First-principles data

DFT-HSE06 predicts that wurtzite ZnS alloyed with Mg at 8.33% of the cation sites (zero stress, one Zn44Mg4S48 special quasirandom structure (SQS), single-domain) (remark: not checked against measurements) has a piezoelectric tensor element e33 of 0.20 C/m², a piezoelectric tensor element e31 of -0.14 C/m², a piezoelectric tensor element e15 of -0.11 C/m² and a thin-film piezoelectric stress constant e31,f (clamped) of -0.21 C/m². HSE06-D3(BJ)//r2SCAN+rVV10 gives the etch step (*Ge)2(*GeH)GeH + NH3(g) → (*Ge)(*GeH)GeH(NH2) + *GeH (NH3 breaking the Ge-Ge back bond) on Ge(100)-2×1 with the dangling bond of every dimer atom saturated by one H (simulation box with 1.28 nm² in-plane area) (remark: r2SCAN+rVV10 missed its lab check on barriers) a reaction barrier measured from the adsorbed initial state of 1.81 eV, a transition-state energy minus the sum of the isolated reactant energies of 1.53 eV, an Ea,rev of 0.51 eV and an overall energy barrier (largest rise from any state to a later one) of 1.81 eV. r2SCAN with semicore states predicts that an O atom (bonded to 1 In, 1 Ga and 2 Zn at 1.88 to 2.18 Å) in amorphous InGaZnO4 generated with a cooling rate of 270 K/ps (non-defective cell, melt-quench realization 3) (remark: such values missed their lab check; a learned potential made the glass) has a ¹⁷O quadrupolar coupling constant C_Q of 2.33 MHz. ωB97M-V//r2SCAN+rVV10 predicts that the reaction Ga(hfac)* + F* + Hhfac(g) → Ga(hfac)2* + HF(g) at a top Ga atom (originally bonded to 6 F) on GaF3 (01-12) facet at its site of sixfold coordination (periodic surface cell, 2.01 nm² in area) (remark: not checked against measurements; a state may be metastable) has an energy change on ligand uptake of 0.05 eV. r2SCAN+rVV10 gives an unsupported 8-cation-layer (011) slab cleaved from ferroelectric o-HfO2 (Pca21) (polar c axis, 1×2 supercell, 1 F⁻ adsorbed on the positive surface and as many O replaced by F on the negative surface per 74 Å² cell) (remark: not checked against measurements; includes the effect of the field from its faces' net charge) a surface excess energy per unit area, averaged over the top and bottom surfaces and referenced to the crystal and free HF and H2O at 0 K of 1.650 J/m² and an energy with respect to the bulk monoclinic (P21/c) phase and isolated HF and H2O molecules at 0 K of 522.9 meV per cation. DFT-HSE06 predicts that Cu on B's site in BN in F-43m (charge -2) (remark: from a small supercell, whose images affect the defect strongly) has an isotropic on-site force constant of Cu of 24.0 eV/Å². r2SCAN+rVV10//rev-vdW-DF2 gives the dissociation step *CCHCHCCHC → *CCHCHC + *CHC on O/Rh(111) with 6.0 O atoms per nm² already on the surface (slab area 1.01 × 10⁻¹⁴ cm² per cell) (remark: not checked against measurements; the slab's lower magnetic state isn't used) a reaction energy at infinite separation of the adsorbed species of 0.55 eV. B3LYP-D4/C-PCM gives the second intermediate in the aqueous cleavage of the Sn-O bond of Sn(CH3)(OH)2-OSn(OH)2CH3 (a cluster model of a tin-oxo resist) by HF2⁻ (3 further explicit waters, etchant at 1 mol/L, a path on which the metal first binds the new group; at this point: with the bond whole and a new group other than water on the metal) a Sn(central)–O(leaving) bond length of 1.980 Å. RPBE//rev-vdW-DF2 predicts that the NH2NH adsorbate on the Ru(0001) slab with a pre-existing adlayer of 1.3 Cp rings/nm² (slab area 1.59 × 10⁻¹⁴ cm² per cell) (remark: the same calculation in rev-vdW-DF2 missed its lab check on clean surfaces; the clean surface's cell may differ in width) has a ΔΔE_ads vs. clean surface (positive = weaker binding) of 0.26 eV. scalar-relativistic ωB97M-V predicts that a neutral Na atom interacting with a neutral Rb atom in vacuum (spin treatment: unrestricted, state: lowest found) (remark: unlike r2SCAN's) has a difference between the numbers of majority- and minority-spin electrons at 0.8 Å of 0.00. DFT-HSE06 predicts that a silicon dangling bond (three oxygen neighbors) with added fluorine near the interface between SiO2 and the polar faces of 4H-SiC (4.6 Å into the amorphous SiO2 from interface 1, the Si face (0001) of 4H-SiC against SiO2) (remark: one site in one model; the site was built around H, so may be tight; a lower structure may be missing; not checked against measurements) has a binding energy of F relative to a free F atom (positive if bound), charge state 0 before and after binding of 6.89 eV, a binding energy relative to an isolated F atom (positive if bound) with the Fermi level at the 4H-SiC valence band maximum of 4.83 eV, an E_bind(F) (isolated-atom reference, exothermic positive, EF at midgap of 4H-SiC) of 6.40 eV and an energy gain on capture of a neutral F atom from vacuum (Fermi level at the 4H-SiC conduction-band minimum, positive if exothermic) of 6.87 eV. transition-state theory on optB88-vdW//r2SCAN+rVV10 gives H2O adsorbed on a full inhibitor layer of acetic acid (bound by AcOH + OH* → C2H3O2* + H2O; 3.4 per nm²) on amorphous SiO2 with 4.1×10¹⁴ OH/cm² (lateral cell area 1.45 nm², under 10 Pa of gas) (remark: r2SCAN+rVV10 missed its lab check on layers' densities and losses; one patch of a glass that a learned potential made; the slab has a lower form) a log10(equilibrium coverage) of the molecularly adsorbed species at 250 °C, as a fraction of sites and with reactions neglected of -6.6. ωB97X-D3(BJ) predicts that gaseous TiH4 (name: titanium tetrahydride) has a r(Ti-H) (center to ligand) of 1.690 Å and a ∠H–Ti–H of 109 °. ωB97M-V//ωB97X-D3(BJ) predicts that loss of neutral SiH3 from Zr(SiH3)4⁻ to form Zr(SiH3)3⁻ in the gas phase (remark: not checked against measurements) has a dissociation energy D_0 of 2.82 eV. HSE06 + Boltzmann transport with a constant mean free path predicts that Ca5Pt3 in I4/mcm, no. 140 (r2SCAN-relaxed structure) (remark: the same calculation in r2SCAN missed its lab check) has a low-field ordinary Hall constant at 295 K for a field applied along the a direction (positive if hole-like) of -0.423 ×10⁻¹⁰ m³/C, a low-field ordinary Hall coefficient RH at 295 K for B ∥ c of -3.73 ×10⁻¹⁰ m³/C and an ordinary Hall coefficient R0 in the weak-field limit at 295 K, averaged over directions (negative for electron-like carriers) of -1.52 ×10⁻¹⁰ m³/C. transition-state theory on PBE0-D3(BJ) predicts that the gas-phase reaction Si(tBu)(NMe2)3 → SiH(NMe2)3 + Me2C=CH2 (remark: not checked against measurements) has a log10(k∞/s⁻¹) at 200 °C of -26.0, a log10(k∞/s⁻¹) at 300 °C of -19.2 and a log10(k∞/s⁻¹) at 400 °C of -14.5.